SrAuIn (No. 62) by r2SCAN+rVV10 (remark: metallic, and in good metals electrons carry most of the heat) => Debye average elastic wave velocity (vm) 1.78 km/s, maximum sound velocity over all directions 3.66 km/s, min. single-crystal sound speed (all directions) 1.29 km/s, characteristic acoustic impedance of the polycrystalline material 27.6 MRayl, minimum lattice thermal conductivity at 300 K (Cahill model) 0.40 W/m·K
RbAuBi2 (P2/m) by r2SCAN+rVV10 (remark: metallic, and in good metals electrons carry most of the heat) => Debye average elastic wave velocity (vm) 1.00 km/s, maximum sound velocity over all directions 2.82 km/s, min. single-crystal sound speed (all directions) 0.51 km/s, characteristic acoustic impedance of the polycrystalline material 16.6 MRayl, minimum lattice thermal conductivity at 300 K (Cahill model) 0.21 W/m·K